Calculated properties

formula	symmetry	theory	result
CuAl2 (copper dialuminide)	No. 62	r2SCAN	unscreened Drude plasma energy 7.89 eV; lowest unscreened intraband plasma energy over electric-field directions 5.93 eV; lowest plasmon frequency 16.29 eV; plasmonic FOM (−Re ε/Im ε) at 633 nm 0.68; absorptance averaged over the solar spectrum in the opaque limit 22 %; visible light transmittance of a 10 nm film 12 %
In2PtRhBa	No. 129	r2SCAN	unscreened Drude plasma energy 3.78 eV; lowest unscreened intraband plasma energy over electric-field directions 2.78 eV; lowest plasmon frequency 10.66 eV; plasmonic FOM (−Re ε/Im ε) at 633 nm 0.58; absorptance averaged over the solar spectrum in the opaque limit 39 %; visible light transmittance of a 10 nm film 34 %
RhSnS4	C2/m	r²SCAN+rVV10	unscreened Drude plasma energy 2.13 eV; lowest unscreened intraband plasma energy over electric-field directions 1.48 eV; lowest plasmon frequency 8.41 eV; absorptance averaged over the solar spectrum in the opaque limit 66 %; visible light transmittance of a 10 nm film 59 %; hyperbolic bandwidth 0.07 eV
Pt2Zr3	No. 127	r2SCAN	unscreened Drude plasma energy 2.90 eV; lowest unscreened intraband plasma energy over electric-field directions 2.27 eV; lowest plasmon frequency 14.20 eV; plasmonic FOM (−Re ε/Im ε) at 633 nm 0.30; absorptance averaged over the solar spectrum in the opaque limit 39 %; visible light transmittance of a 10 nm film 24 %
CrRu2Sb	No. 225	r2SCAN	unscreened Drude plasma energy 2.66 eV; lowest plasmon frequency 9.11 eV; absorptance averaged over the solar spectrum in the opaque limit 48 %; visible light transmittance of a 10 nm film 16 %; interband ε2 averaged over 800–2500 nm 18
GaPt2ScCa	No. 119	r2SCAN	unscreened Drude plasma energy 4.17 eV; lowest plasmon frequency 13.13 eV; absorptance averaged over the solar spectrum in the opaque limit 47 %; visible light transmittance of a 10 nm film 39 %; hyperbolic bandwidth 0.00 eV; interband ε2 averaged over 800–2500 nm 24
Pt2PdSr6	No. 162	r2SCAN	unscreened Drude plasma energy 2.17 eV; lowest unscreened intraband plasma energy over electric-field directions 1.65 eV; lowest plasmon frequency 6.26 eV; plasmonic FOM (−Re ε/Im ε) at 633 nm 0.71; absorptance averaged over the solar spectrum in the opaque limit 47 %; visible light transmittance of a 10 nm film 55 %
AgScAs2	No. 129	r2SCAN	unscreened Drude plasma energy 4.78 eV; lowest unscreened intraband plasma energy over electric-field directions 1.84 eV; lowest plasmon frequency 16.67 eV; absorptance averaged over the solar spectrum in the opaque limit 43 %; visible light transmittance of a 10 nm film 25 %; hyperbolic bandwidth 0.55 eV
Pt3Fe	No. 194	r2SCAN	unscreened Drude plasma energy 5.03 eV; lowest unscreened intraband plasma energy over electric-field directions 4.70 eV; plasmonic FOM (−Re ε/Im ε) at 633 nm 0.17; absorptance averaged over the solar spectrum in the opaque limit 35 %; visible light transmittance of a 10 nm film 11 %; hyperbolic bandwidth 0.00 eV
Sn3AlPt4Y2	No. 115	r2SCAN	unscreened Drude plasma energy 4.74 eV; lowest unscreened intraband plasma energy over electric-field directions 3.81 eV; lowest plasmon frequency 14.37 eV; plasmonic FOM (−Re ε/Im ε) at 633 nm 0.28; absorptance averaged over the solar spectrum in the opaque limit 42 %; visible light transmittance of a 10 nm film 43 %
ordered AgIn0.5Al0.5	No. 123	r2SCAN	unscreened Drude plasma energy 8.40 eV; lowest unscreened intraband plasma energy over electric-field directions 7.31 eV; lowest plasmon frequency 10.61 eV; plasmonic FOM (−Re ε/Im ε) at 633 nm 1.2; absorptance averaged over the solar spectrum in the opaque limit 19 %; visible light transmittance of a 10 nm film 23 %
CaAuAl4	Cmcm	r2SCAN	unscreened Drude plasma energy 4.77 eV; lowest unscreened intraband plasma energy over electric-field directions 3.19 eV; lowest plasmon frequency 14.28 eV; plasmonic FOM (−Re ε/Im ε) at 633 nm 0.05; absorptance averaged over the solar spectrum in the opaque limit 35 %; visible light transmittance of a 10 nm film 16 %
HoTc2	P63/mmc	r2SCAN	unscreened Drude plasma energy 4.06 eV; lowest unscreened intraband plasma energy over electric-field directions 3.95 eV; lowest plasmon frequency 10.30 eV; plasmonic FOM (−Re ε/Im ε) at 633 nm 0.27; absorptance averaged over the solar spectrum in the opaque limit 32 %; visible light transmittance of a 10 nm film 15 %
RuZr3	No. 71	r2SCAN	unscreened Drude plasma energy 4.42 eV; lowest unscreened intraband plasma energy over electric-field directions 3.91 eV; lowest plasmon frequency 10.90 eV; plasmonic FOM (−Re ε/Im ε) at 633 nm 0.04; absorptance averaged over the solar spectrum in the opaque limit 39 %; visible light transmittance of a 10 nm film 18 %
Bi2PtRhBa	No. 11	r²SCAN+rVV10	unscreened Drude plasma energy 3.43 eV; lowest unscreened intraband plasma energy over electric-field directions 1.37 eV; lowest plasmon frequency 10.92 eV; plasmonic FOM (−Re ε/Im ε) at 633 nm 0.31; absorptance averaged over the solar spectrum in the opaque limit 44 %; visible light transmittance of a 10 nm film 39 %
Ga3MoMg2	No. 63	r2SCAN	unscreened Drude plasma energy 3.74 eV; lowest unscreened intraband plasma energy over electric-field directions 3.42 eV; lowest plasmon frequency 15.10 eV; absorptance averaged over the solar spectrum in the opaque limit 52 %; visible light transmittance of a 10 nm film 24 %; hyperbolic bandwidth 0.00 eV
MgZn7Ga12	R-3	r2SCAN	unscreened Drude plasma energy 6.13 eV; lowest unscreened intraband plasma energy over electric-field directions 6.00 eV; lowest plasmon frequency 13.35 eV; plasmonic FOM (−Re ε/Im ε) at 633 nm 1.4; absorptance averaged over the solar spectrum in the opaque limit 15 %; visible light transmittance of a 10 nm film 10 %
FeMnSi	No. 156	r2SCAN	unscreened Drude plasma energy 1.25 eV; lowest unscreened intraband plasma energy over electric-field directions 1.16 eV; lowest plasmon frequency 22.72 eV; absorptance averaged over the solar spectrum in the opaque limit 47 %; visible light transmittance of a 10 nm film 17 %; hyperbolic bandwidth 0.00 eV
Mg5Ga	Amm2	r2SCAN	unscreened Drude plasma energy 6.55 eV; lowest unscreened intraband plasma energy over electric-field directions 6.11 eV; lowest plasmon frequency 11.62 eV; plasmonic FOM (−Re ε/Im ε) at 633 nm 2.2; absorptance averaged over the solar spectrum in the opaque limit 13 %; visible light transmittance of a 10 nm film 18 %
NbTa2Ti2C5	No. 160	r2SCAN	unscreened Drude plasma energy 5.59 eV; lowest unscreened intraband plasma energy over electric-field directions 5.44 eV; lowest plasmon frequency 23.19 eV; absorptance averaged over the solar spectrum in the opaque limit 44 %; visible light transmittance of a 10 nm film 42 %; hyperbolic bandwidth 0.00 eV
RhSrAs2	No. 63	r2SCAN	unscreened Drude plasma energy 4.07 eV; lowest unscreened intraband plasma energy over electric-field directions 2.32 eV; lowest plasmon frequency 15.12 eV; absorptance averaged over the solar spectrum in the opaque limit 45 %; visible light transmittance of a 10 nm film 36 %; hyperbolic bandwidth 0.00 eV
Rh6HfGe4	No. 187	r2SCAN	unscreened Drude plasma energy 3.11 eV; lowest unscreened intraband plasma energy over electric-field directions 2.79 eV; lowest plasmon frequency 20.62 eV; absorptance averaged over the solar spectrum in the opaque limit 45 %; visible light transmittance of a 10 nm film 22 %; hyperbolic bandwidth 0.00 eV
Al9Cu2Y	No. 141	r2SCAN	unscreened Drude plasma energy 4.54 eV; lowest unscreened intraband plasma energy over electric-field directions 3.99 eV; lowest plasmon frequency 15.48 eV; plasmonic FOM (−Re ε/Im ε) at 633 nm 0.94; absorptance averaged over the solar spectrum in the opaque limit 21 %; visible light transmittance of a 10 nm film 13 %
Zn3Al	P4/mmm	r2SCAN	unscreened Drude plasma energy 11.45 eV; lowest unscreened intraband plasma energy over electric-field directions 11.12 eV; lowest plasmon frequency 13.41 eV; plasmonic FOM (−Re ε/Im ε) at 633 nm 2.3; absorptance averaged over the solar spectrum in the opaque limit 11 %; visible light transmittance of a 10 nm film 16 %
Rh3Mg	No. 44	r2SCAN	unscreened Drude plasma energy 5.57 eV; lowest unscreened intraband plasma energy over electric-field directions 3.72 eV; lowest plasmon frequency 8.65 eV; plasmonic FOM (−Re ε/Im ε) at 633 nm 0.46; absorptance averaged over the solar spectrum in the opaque limit 27 %; visible light transmittance of a 10 nm film 13 %
BiPb2Eu	No. 123	r²SCAN+rVV10	unscreened Drude plasma energy 5.52 eV; lowest unscreened intraband plasma energy over electric-field directions 4.99 eV; lowest plasmon frequency 12.50 eV; plasmonic FOM (−Re ε/Im ε) at 633 nm 0.89; absorptance averaged over the solar spectrum in the opaque limit 25 %; visible light transmittance of a 10 nm film 20 %
Sr3Ni2Ga3	Cmcm	r2SCAN	unscreened Drude plasma energy 3.01 eV; lowest unscreened intraband plasma energy over electric-field directions 1.58 eV; lowest plasmon frequency 11.59 eV; plasmonic FOM (−Re ε/Im ε) at 633 nm 0.40; absorptance averaged over the solar spectrum in the opaque limit 39 %; visible light transmittance of a 10 nm film 38 %
Al5Zn	No. 38	r2SCAN	unscreened Drude plasma energy 10.98 eV; lowest unscreened intraband plasma energy over electric-field directions 10.50 eV; lowest plasmon frequency 15.63 eV; plasmonic FOM (−Re ε/Im ε) at 633 nm 3.5; absorptance averaged over the solar spectrum in the opaque limit 7 %; visible light transmittance of a 10 nm film 8 %
Au2CuMg4	No. 166	r2SCAN	unscreened Drude plasma energy 6.06 eV; lowest unscreened intraband plasma energy over electric-field directions 5.05 eV; lowest plasmon frequency 9.60 eV; plasmonic FOM (−Re ε/Im ε) at 633 nm 1.1; absorptance averaged over the solar spectrum in the opaque limit 24 %; visible light transmittance of a 10 nm film 29 %
Ti2WGa2	P4/mbm	r2SCAN	unscreened Drude plasma energy 4.02 eV; lowest unscreened intraband plasma energy over electric-field directions 3.59 eV; lowest plasmon frequency 18.92 eV; absorptance averaged over the solar spectrum in the opaque limit 47 %; visible light transmittance of a 10 nm film 25 %; hyperbolic bandwidth 0.00 eV
Zn6ZrHf2	No. 191	r2SCAN	unscreened Drude plasma energy 4.57 eV; lowest unscreened intraband plasma energy over electric-field directions 4.39 eV; lowest plasmon frequency 15.70 eV; plasmonic FOM (−Re ε/Im ε) at 633 nm 0.05; absorptance averaged over the solar spectrum in the opaque limit 48 %; visible light transmittance of a 10 nm film 34 %
Zn2Zr3La2	No. 160	r2SCAN	unscreened Drude plasma energy 1.90 eV; lowest unscreened intraband plasma energy over electric-field directions 1.21 eV; lowest plasmon frequency 12.93 eV; plasmonic FOM (−Re ε/Im ε) at 633 nm 0.11; absorptance averaged over the solar spectrum in the opaque limit 37 %; visible light transmittance of a 10 nm film 18 %